DFT results

crystal & symmetry & system & method & remark & result \\
\hline
a-InGaZnO (In:Ga:Zn = 4:2:3) & - & O atom (bonded to 3 In; to 4 In without the defect; 2.94 Å from the defect) at an O vacancy holding two H (charge +2; as one H on metal and a hydroxyl; the missing O was bonded to 3 In; nearest metals In at 2.1 Å, In at 2.5 Å, Zn at 2.8 Å, In at 2.9 Å and Zn at 3.4 Å) & r2SCAN & not checked against measurements; a learned potential made the glass; without the cell's charged background, about 0.2 eV higher per unit of positive charge; with the core hole its sign may differ & initial-state O 1s core-level binding energy shift relative to the O average in the defect-free film -0.12 eV; ΔE$_{B}$(O 1s, initial state) with respect to the same site in the defect-free cell -0.48 eV \\
CO on P's site in free-standing monolayer phosphorene & - & - & r²SCAN+rVV10+SOC & such values missed their lab check & transition level ε(0/-) measured from the VBM 0.64 eV; transition level ε(0/-) measured down from the CBM 0.39 eV; charge-state transition energy E(0/-1) on the absolute vacuum scale -4.56 eV \\
the reactant complex of the gas-phase ligand exchange Pt(CH3)3Cp + BH3 → PtH(CH3)2Cp + BH2CH3 & - & singlet & ωB97X-D3(BJ) & - & r(B–C) for the bond made in the reaction 3.63 Å; Mayer bond order of the B–C bond formed in the reaction 0.00 \\
low-cristobalite SiO$_{2}$(101) (single-silanol coverage: 4.9 nm⁻²) & - & band of the antisymmetric deformation of CH3 bonded to O (4 modes per cell) at the reacting site after the step O-H* + SiPh(OMe)3 → O-SiPh(OMe)2* + MeOH, slab model with a cell area of 1.6 nm² & rev-vdW-DF2 & such values missed their lab check in r2SCAN+rVV10; the product may have lower forms & mean harmonic wavenumber weighted by IR intensity 1440 cm⁻¹ \\
a-InGaZnO (In:Ga:Zn = 3:1:1) & - & In atom (bonded to 6 O; 3.97 Å from the defect) at an O vacancy holding one H (charge -1; as H on metal; the missing O was bonded to 3 In; nearest metals In at 1.8 Å, In at 2.0 Å, In at 2.5 Å, Zn at 2.6 Å and In at 3.6 Å) & r2SCAN & such values missed their lab check, which had only other elements; a learned potential made the glass; metals trap two of the electrons, and in HSE06 such forms are almost never as stable as charge +1 & ¹¹⁵In quadrupolar coupling constant C_Q -176 MHz; EFG asymmetry parameter η 0.46 \\
anosovite-type tantalum(V) nitride & - & Br-on-N substitution, occupying 8f with 3 Ta neighbours at an average 2.01 Å & r²SCAN with HSE06 band edges + a hydrogenic model with r²SCAN's band mass & - & transition level ε(2+/+) measured from the VBM 2.26 eV; transition level ε(2+/+) measured down from the CBM 0.01 eV; transition level ε(+/0) measured from the VBM 2.27 eV; transition level ε(+/0) measured down from the CBM 0.00 eV \\
the reaction MoBr4(g) + 2 HCHO(g) → Mo(s) + 2 CO(g) + 4 HBr(g) & - & - & optB88-vdW//rev-vdW-DF2 & this method missed its lab check, putting depositions too far uphill & reaction energy without zero-point or thermal corrections 1.90 eV; reaction free energy at 200 °C with each gas at 1 bar -0.28 eV; reaction free energy at 300 °C with each gas at 1 bar -0.65 eV; reaction free energy at 400 °C with each gas at 1 bar -1.03 eV \\
a-Si$_{3}$N$_{4}$ with an areal density of 4.3 per nm² for NH$_{2}$ and 4.3 per nm² for NH & - & reaction [C2H2N3]* + Ru(tmm)(CO)3 → [C2H2N3]Ru(tmm)(CO)2* + CO (Ru(tmm)(CO)3 = tricarbonyl(trimethylenemethane)ruthenium) at a full inhibitor layer of 1,2,4-triazole (bound by triazole + NH2* → C2H2N3* + NH3; 3.4 per nm²), less one molecule per cell,, 1.16 nm² periodic slab model & rev-vdW-DF2//r²SCAN+rVV10 & not checked against measurements; from a constrained structure, not a true saddle; its edge-sharing tetrahedra may be unusually reactive; one patch of a glass that a learned potential made; the slab has a lower form & apparent activation energy relative to the separated reactants 0.36 eV; energy barrier with respect to the adsorbed state 1.06 eV \\
a-C:H with a hydrogen content of 36 at.% (simulation cell C$_{96}$H$_{54}$) & - & one H2O molecule, static, min.-energy site, 1 cell, d(center–nearest atom) = 2.59 Å in pristine glass, min. contact d(H···H) = 2.25 Å & r²SCAN+rVV10 & the glass is a bond-switching model; for the intact gas, which may also react with the glass & net AIM charge on the molecule -0.03 e; greatest distance between bonded atoms of the molecule 0.975 Å; maximum displacement d$_{max}$ of any glass atom 0.03 Å; deformation energy of the glass 0.01 eV \\
Al2Y & Fd-3m & Al vacancy & r²SCAN + transition-state theory with r²SCAN vibrations & this method missed its lab check on diffusion in compounds & log10 of the defect diffusion coefficient in cm²/s at 300 °C -10.2 \\
TiO$_{2}$ in its rutile form & - & (110) film clamped to the lattice of RhO2, space group Cmm2, the ideal rutile cell's axes a ≤ b, single domain at 0 K and fixed strain & LDA & the same calculation in r2SCAN+rVV10 missed its lab check; the cell is polar, so this may be a frozen ferroelectric's response; undoped rutile TiO2 comes out much too soft & effective out-of-plane k value over ±1 MV/cm 222; induced polarization along the film normal at E = 1 MV/cm 19.58 μC/cm2; out-of-plane energy storage density at 1 MV/cm 9.97 J/cm³ \\
a-InGaZnO (In:Ga:Zn = 1:3:2) & - & In atom (bonded to 5 O; to 6 O without the defect; 2.50 Å from the defect) at an O vacancy (charge +2; the missing O was bonded to 2 In and 1 Zn; nearest metals In at 2.2 Å, In at 2.5 Å, Zn at 2.7 Å, Ga at 3.4 Å and Ga at 3.5 Å) & LAK on r²SCAN geometries & such values missed their lab check, which had only other elements; a learned potential made the glass; includes a lasting rearrangement of the glass & ¹¹⁵In quadrupolar coupling constant C_Q -148 MHz \\
iridium & - & Ir vacancy & r2SCAN & the same calculation in PBEsol missed its lab check & elastic dipole P, with P$_{ij}$ = P δ$_{ij}$ (positive for expansion of the host) -12.5 eV \\
the reaction Ni(cyclo[C(CHCH3)CHCHCHCH])(EtCp)* → Ni(EtCp)* + cyclo[C(CHCH3)CHCHCHCH]* on Ni-terminated δ-Ni2Si(100) (axes b < a < c) & - & - & harmonic transition-state theory on optB88-vdW//rev-vdW-DF2 & the same calculation in rev-vdW-DF2 missed its lab check on barriers; the saddle has no imaginary mode on a rigid slab; the barrier may be too low, as DFT didn't follow the whole path & lg(k$_{fwd}$/s⁻¹) at 200 °C 7.0; lg(k$_{fwd}$/s⁻¹) at 300 °C 8.0; lg(k$_{fwd}$/s⁻¹) at 400 °C 8.7; log10 of the reverse rate constant in s⁻¹ at 300 °C, per site at unit coverages 5.2 \\
the aqueous equilibrium [Si(C6H5O2)2(OH)2] ⇌ [Si(C6H4O2)2(OH)]⁻ + H2O + H⁺ & - & ligand, in any protonation state: catecholate & PBE0-D3(BJ)/SMD//B3LYP-D4 with 12 explicit outer waters & the same calculation in ωB97M-V/SMD missed its lab check; the method's mean absolute error on like measurements is 2.2 log units & acidity constant pK_a at 25 °C -2.9 \\
m-hafnia & - & Mo-on-Hf substitution, charge -2, spin 1, about C1 symmetry, nucleus: O with 3 Hf at 2.11 to 2.19 Å and 1 Mo at 2.36 Å, 2.36 Å from the atom with the most spin & PBEsol on HSE06 geometries & this charge is never the stable one & ¹⁷O A$_{iso}$ -5.92 MHz; b(¹⁷O) in A∥ = a + 2b 1.12 MHz; quadrupolar coupling constant χ of oxygen-17 -0.98 MHz; atomic spin population (Voronoi partitioning) 0.047 electrons \\
CrB-type ZrAl & - & at the r2SCAN equilibrium geometry, lattice constants ordered a < c < b & r²SCAN+SOC + Boltzmann transport with a constant mean free path & not checked against measurements & transverse ordinary magnetoresistance Δρ/ρ$_{0}$ (three-axis mean, B × mean free path = 100 T·nm) 0.83 %; transverse ordinary magnetoresistance Δρ/ρ$_{0}$ (three-axis mean, B × mean free path = 1000 T·nm) 27 %; three-axis-averaged longitudinal orbital magnetoresistance at Bλ = 100 T·nm 0.43 %; three-axis-averaged longitudinal orbital magnetoresistance at Bλ = 1000 T·nm 11 % \\
amorphous gallium-zinc oxide (1:5 Ga:Zn) & - & H atom (of a hydroxyl; nearest O at 0.980 and 2.10 Å; its O has Zn at 1.97 Å (which has 4 O), Zn at 2.05 Å (4 O), Zn at 2.06 Å (4 O)) at interstitial H (charge -1; as a hydroxyl; nearest metals Zn at 2.5 Å, Zn at 2.6 Å, Zn at 2.7 Å, Zn at 3.0 Å and Zn at 3.0 Å) & HSE06 on r²SCAN geometries & such values missed their lab check, which had only other elements; a learned potential made the glass; it may ionize in a larger cell; metals trap two of the electrons, and in HSE06 such forms are almost never as stable as charge +1 & ²H QCC (C_Q) 0.255 MHz; EFG asymmetry parameter η 0.02 \\
B-doped wurtzite GaN with B on 8.33% of cation sites & - & (0001) film, equibiaxial strain +2%, one SQS realization (Ga$_{44}$B$_{4}$N$_{48}$), single polarization domain & PBEsol & not checked against measurements & stiffness matrix element C11 326 GPa; stiffness matrix element C12 101 GPa; stiffness matrix element C13 89 GPa; stiffness matrix element C33 361 GPa; stiffness matrix element C44 100 GPa \\
a-InGaZnO (In:Ga:Zn = 4:1:1) & - & O atom (neighbours Ga at 1.88 Å (which has 4 O), In at 2.10 Å (5 O), In at 2.11 Å (4 O); 2.62 Å from the defect) at an O vacancy (charge 0; the missing O was bonded to 4 In; nearest metals In at 1.7 Å, In at 1.9 Å, In at 2.4 Å, In at 2.7 Å and In at 3.5 Å) & LAK on r²SCAN geometries & such values missed their lab check; a learned potential made the glass & NQCC C_Q for ¹⁷O 2.24 MHz; EFG asymmetry parameter η 0.27 \\
an extra Cu atom in amorphous Y2Si2O7 & - & charge 0, mean over cells & r2SCAN & not checked against measurements; a learned potential made the glass; charge or spin leaves the guest in some cells; a saddle is unconfirmed & energy barrier to migrate 10 Å from the most stable site 1.43 eV \\
hydroxylated bixbyite In$_{2}$O$_{3}$(111) surface with 3.4 bridging OH/nm² & - & band of the bend of OH bonded to two In (one mode per cell) at the reacting site before the step O-H* + MoO2Cl2 → O-MoO2Cl* + HCl, slab model with a cell area of 1.8 nm² & rev-vdW-DF2 & such values missed their lab check in r2SCAN+rVV10 & harmonic vibrational frequency 744 cm⁻¹ \\
amorphous TiO2 with 4.1 OH per nm² & - & reaction O-H* + MoO2Cl2 → O-MoO2Cl* + HCl at a full inhibitor layer of 3-hexyne (bound by hexyne + H* → C6H11*; 2.7 per nm²), 1.46 nm² cell, gas at 10 Pa & transition-state theory on HSE06-D3(BJ)//r²SCAN+rVV10 & not checked against measurements; an unconfirmed saddle; one patch of a glass that a learned potential made; with estimated vibrations & Arrhenius activation energy of the reaction from the adsorbed state at 400 °C 0.08 eV; log10 of the forward rate constant from the adsorbed state (s⁻¹) at 400 °C 12.6; log10 of the reactive sticking probability at 400 °C -0.4 \\
non-crystalline Ta$_{2}$O$_{5}$ with 4.7 surface OH groups per square nanometer & - & reaction O-H* + Hf(MeCp)2Me(OMe) → O-Hf(MeCp)2Me* + MeOH (Hf(MeCp)2Me(OMe) = methoxo(methyl)bis(methylcyclopentadienyl)hafnium), A = 1.27 nm², P = 10 Pa & transition-state theory on rev-vdW-DF2//r²SCAN+rVV10 & this method missed its lab check on sticking probabilities; one patch of a glass that a learned potential made; the adsorbed molecule has a nearly broken bond; the slab has a lower form; with estimated vibrations & log10 of the forward rate constant from the adsorbed state (s⁻¹) at 250 °C 7.5 \\
gas-phase dissociation AlMe2(OiPr)⁺ → AlMe(OiPr)⁺ + CH3 & - & - & ωB97M-V//ωB97X-D3(BJ) & not checked against measurements & E$_{diss}$ at 0 K 0.81 eV \\
amorphous indium-gallium oxide (1:1 In:Ga) & - & O atom (bonded to 2 In and 1 Ga; 2.65 Å from the defect) at an O vacancy holding one H (charge -1; as H on metal; the missing O was bonded to 3 In and 1 Ga; nearest metals In at 2.0 Å, Ga at 2.1 Å, In at 2.2 Å, In at 2.4 Å and Ga at 3.2 Å) & HSE06 on r²SCAN geometries & such values missed their lab check; a learned potential made the glass; it may ionize in a larger cell; metals trap two of the electrons, and in HSE06 such forms are almost never as stable as charge +1 & NQCC C_Q for ¹⁷O 4.79 MHz \\
neutral P atom interacting with a neutral V atom in vacuum & - & lowest electronic state found, interaction energy divided by the bare nuclear Coulomb repulsion & scalar-relativistic r²SCAN & not checked against measurements & Coulomb screening function at an internuclear distance of 0.45 Å 0.0908; Coulomb screening function at an internuclear distance of 0.5 Å 0.0752; Coulomb screening function at an internuclear distance of 0.6 Å 0.0538; Coulomb screening function at an internuclear distance of 0.7 Å 0.0400 \\
the aqueous conversion of [Ga(C3H2O4)(OH)(H2O)3] (octahedral, singlet, ligand bound by 2 carboxyl O) to [Ga(C3H2O4)(OH)(H2O)2] (trigonal bipyramidal, singlet, ligand bound by 2 carboxyl O) & - & balanced by liquid water; ligand, in any protonation state: malonate & r²SCAN-D4/SMD//B3LYP-D4 with no outer waters & not checked against measurements & standard Gibbs free energy change at 25 °C 7.4 kJ/mol \\
peroxo defect of charge +2 arising from hole self-trapping in noncrystalline Ga-Zn oxide (Ga:Zn molar ratio 5:1) & - & within a few Å of an O site at E$_{V}$, initially d(O–Ga) = 1.81 Å and d(O–Zn) = 1.88, 1.96 Å & HISS & a learned potential made the glass; not checked against measurements, and a related check on crystals missed; a single hole may be bound too weakly; one site in one model & defect correlation energy U_eff 0.41 eV \\
WC & P-6m2 & free-standing 1.17 nm thick (11-20) film, 8 atomic layers, 300 K, current along [0001] & PBEsol on rescaled r²SCAN geometries & not checked against measurements; functionals differ widely on its moments & width-normalized ballistic conductance 7.00 G₀/nm; ballistic conductance normalised to cross-sectional area 0.467 ×10¹⁵ S/m²; per-area ballistic conductance ratio (G/A)/(G/A)_bulk 1.91; relative conductivity σ/σ$_{bulk}$ (constant-τ approximation, same τ for both) 1.25 \\
a-InGaZnO (In:Ga:Zn = 1:4:1) & - & O atom (bonded to 3 Ga at 1.83 to 1.96 Å), non-defective cell, melt-quench realization 2 & LAK on r²SCAN geometries & such values missed their lab check; a learned potential made the glass & NQCC C_Q for ¹⁷O 4.90 MHz \\
O vacancy holding two H in amorphous In-Ga-Zn oxide (In:Ga:Zn = 1:2:1) & - & Fermi level at the conduction-band minimum, relative to ½O$_{2}$ and ½H$_{2}$ & HSE06 (relaxed in HSE06) & a learned potential made the glass; not checked against measurements & site-to-site variation (standard deviation) of ΔH$_{f}$ for the defect with charge +2 0.32 eV; site-to-site variation (standard deviation) of ΔH$_{f}$ for the defect with charge 0 0.31 eV \\